Calculations on cubic Co3AgC in Pm-3m with MACE-MPA-0 (machine-learned potential) yield a lowest q = 0 optical phonon frequency ν_opt (minus sign if imaginary) of 102.3 cm⁻¹.